bare, unpassivated amorphous InGaZnO₄, surface Zn atom (bonded to 3 O, and to F of the adsorbate; 1.7 Å below the adsorbate-free surface's top heavy atom) beside reacted CF2 (split into CF (on Ga and O) and F (on Ga and Zn)), coverage 0.86 per nm²
functional: HSE06 ΔSCF on r2SCAN+rVV10 geometries
remark: its lab check passed, but had no case like this; one small patch, and a learned potential made the glass; its calibration, in a metal, may not carry over; other products may be lower
core-level Zn 2p3/2 binding energy (from the vacuum level of the adsorbate-free surface, calibrated to one measured line): 1027.77 eV

dehydrated amorphous SiO₂ surface exposing strained silicon atoms and bearing 1.4 free OH groups per square nanometer, Cl atom (bonded to Al; one of 3 alike) of intact adsorbed AlCl3, coverage 0.69 per nm²
functional: PBEsol ΔSCF on r2SCAN+rVV10 geometries
remark: its lab check passed, but had no case like this; one small patch, and a learned potential made the glass; the surface is metastable, as it has a lower form; at best metastable, as a reacted form is lower
core-level Cl 2p3/2 binding energy (from the vacuum level of the adsorbate-free surface, calibrated to one measured line): 204.52 eV

amorphous HfO₂ (6.7 OH per nm²) with Ru(EtCp)2 chemisorbed at a surface O-H site as O-Ru(EtCp)* after loss of one ethylcyclopentadiene molecule, reaction Ru(EtCp)* + H2 → RuH(EtCp)* + H* (with that H on an atom that held the fragment), 1.19 nm² cell, gas at 10 Pa
functional: transition-state theory on optB88-vdW//r2SCAN+rVV10
remark: not checked against measurements; one patch of a glass that a learned potential made; the adsorbed molecule has a nearly broken bond; the product can fall back, so it assumes a further step that takes 1 s; the reference surface relaxed to a lower form; with estimated vibrations
log10 of the net rate per site in s⁻¹, ignoring competing reactions (150 °C): -19.4
log10 of the net rate per site in s⁻¹, ignoring competing reactions (250 °C): -17.7
log10 of the net rate per site in s⁻¹, ignoring competing reactions (350 °C): -16.6
log10 of the net rate per site in s⁻¹, ignoring competing reactions (450 °C): -15.7

amorphous phase of In-Ga-Zn-O with 1:1:2 cation stoichiometry, Zn atom (neighbours O at 1.86, 1.94 and 2.24 Å; H at 1.69 Å; nearest metal Ga at 2.77 Å; 1.69 Å from the defect) at an O vacancy holding one H (charge 0; as H on metal; the missing O was bonded to 1 In and 3 Zn; nearest metals Zn at 1.7 Å, In at 1.9 Å, Zn at 2.1 Å, Zn at 2.6 Å and Zn at 3.5 Å)
functional: LAK on r2SCAN geometries
remark: a learned potential made the glass; it may ionize in a larger cell; this form is never the stable one in HSE06
net s spin on the atom (in its PAW sphere): -0.006 electrons
net p spin on the atom (in its PAW sphere): 0.002 electrons
net d spin on the atom (in its PAW sphere): 0.021 electrons

β-silicon nitride (P6₃/m), V_{N}–C_{N}, charge +1, spin 1/2, on the N site with 3 Si at a mean 1.74 Å and the N site with 3 Si at a mean 1.74 Å, about C1 symmetry, nucleus: Si with 3 N at 1.73 to 1.75 Å and 1 C at 1.82 Å, 1.82 Å from the atom with the most spin
functional: DD-PBE0 on HSE06 geometries
remark: this charge is never the stable one; the isotropic part lacks core polarization
isotropic ²⁹Si hyperfine coupling a: 35.2 MHz
axial ²⁹Si hyperfine coupling b (A∥ = a + 2b): -1.07 MHz

H-passivated Si(111) (initially one H per top-layer Si) with HF added at a coverage of 2.6 nm⁻², recoil ejection of SiF3 from the surface, kick along the outward normal to the group SiF3 as a whole, which has 1 Si-Si bond to the surface and whose Si lies 0.65 Å below the highest atom, 1.15 nm² cell at 0 K
functional: r2SCAN
remark: this method missed its lab check on differences between elements' cohesive energies
frozen-atom removal energy (to take neutral SiF3 far away with every atom frozen): 3.25 eV

near-interface C_O with added F in a-SiO₂/a-InGaZnO₄ (model 2), 4.0 Å into the amorphous InGaZnO4 from interface 1
functional: HSE06
remark: one site in one model; the glass itself may hold the carrier; includes a wider rearrangement of the stack; this method missed its lab check
transition level above valence band of amorphous InGaZnO4 (+3/+1): 2.47 eV

isolated nickel adatom at an A step on Ni(111)
functional: r2SCAN+rVV10
remark: this method missed its lab check on metal adatoms
adsorption energy at the step's foot, from the free atom (negative if bound): -4.570 eV